{"compound": "Li6YLuP4", "space_group": "C2/m", "method": "HSE06 hybrid DFT", "ΔHf [eV atom⁻¹]": -1.1}
{"compound": "FeP2", "space_group": "Immm", "method": "RPA@PBEsol", "remark": "doubtful: it includes the strain energy of another functional's geometry", "ΔHf [eV atom⁻¹]": -0.1, "observed": "FeP2 (Pnnm): formation enthalpy -46 kcal/mol, or -0.665 eV/atom (298 K)"}
{"compound": "Ge2SSe2Te", "space_group": "P3m1", "method": "rev-vdW-DF2", "ΔHf [eV atom⁻¹]": -0.1}
{"compound": "Sb2Al2N3P", "space_group": "P3m1", "method": "r2SCAN meta-GGA", "remark": "doubtful", "ΔHf [eV atom⁻¹]": -0.4}
{"compound": "ZnCuSnSiAs4", "space_group": "I-4", "method": "TPSS", "remark": "doubtful: it includes the strain energy of another functional's geometry", "ΔHf [eV atom⁻¹]": 0.0}
{"compound": "Cu2FeI4", "space_group": "I-42m", "method": "r2SCAN meta-GGA", "ΔHf [eV atom⁻¹]": -0.4}
{"compound": "SbSeO", "space_group": "I4/mmm", "method": "DFT (PBEsol)", "ΔHf [eV atom⁻¹]": -0.7}
{"compound": "AuIn2AsTe2", "space_group": "I-4m2", "method": "r2SCAN meta-GGA", "ΔHf [eV atom⁻¹]": -0.3}